tetragonal barium silver telluride (BaAg₄Te₃) [P4/mmm], element: Te
functional: a learned potential, harmonic, on a structure that the potential relaxed and DFT didn't
lowest optical phonon at Γ (negative if imaginary) by a learned potential: 29 cm⁻¹
highest phonon at Γ without the LO shift by a learned potential: 145 cm⁻¹
lowest phonon among the waves that double the cell (negative if imaginary) by a learned potential: -8 cm⁻¹
top of the phonon spectrum by a learned potential: 151 cm⁻¹

Er3Ga5O12 [Ia-3d]
functional: HSE06+D3
density: 7.77 g/cm³
energy above competing phases: -35 meV/atom
observed: density = 7.49 g/cm³ (garnet)

orthorhombic scandium titanium nitride (Sc₂TiN₃) [Immm], spin-orbit: if heavy
functional: r2SCAN with the coupling to phonons
Sommerfeld coefficient γ in r2SCAN, with any correction for spin-orbit coupling: 4.79 mJ/(mol K²)

monoclinic Ba₂GaSn₃ intermetallic [Cm]
functional: r²SCAN
density: 5.71 g/cm³
energy above competing phases: 18 meV/atom
cohesive energy: 3.45 eV/atom
states at Fermi level: 0.43 per eV per atom

CuV2O6 [P-1]
functional: r2SCAN+U
free path beyond which half of the heat is carried at 300 K by the Boltzmann equation in r2SCAN+U: 6.0 nm
share of the heat-carrying phonons' scattering that is by four-phonon collisions at 300 K by the Boltzmann equation in r2SCAN+U: 16.0 %

SiS2 [P21/c]
functional: Meep, on r2SCAN+rVV10 with the gap of HSE06
efficiency of a flat lens's zone at 532 nm: 41.9 %

monoclinic Co₂GeSi [P2₁]
functional: r²SCAN
net magnetic moment: 0.00 μB per atom

Sc4GeN3 [P63/mmc]
functional: r2SCAN, with independent particles
film's extinction coefficient k at 193 nm: 1.69
film's refractive index n at 193 nm: 2.07

Ca3PbSe4 [R-3m], temperature: 300
functional: r²SCAN
lattice thermal conductivity along c at 300 K by the Boltzmann equation in r2SCAN: 1.71 W/(m K)

Na4Ba3P4 [Immm]
functional: HSE06
net magnetic moment: 0.00 μB per atom

BeB2C2 [Pmmn]
functional: r²SCAN
volume: 7.8 Å³ per atom

Ag2CdSiTeSe3 [Cm]
functional: r2SCAN+rVV10
volume: 26.5 Å³ per atom

hexagonal Sc₂O₂Se [P6₃/mmc]
functional: HSE06
calculated least direct gap: 2.81 eV

HfW2O8 [P-3m1]
functional: HSE06
formation energy: -2.53 eV per atom

V2O3F3 [P1]
functional: HSE06
calculated band gap: 2.16 eV

Cu3Au7 [P4/mmm], gap: HSE06, wavelength: 193, period: 100, width: 30, height: 150
functional: PBEsol, with independent particles
film's refractive index n at 193 nm: 1.64
film's extinction coefficient k at 193 nm: 1.45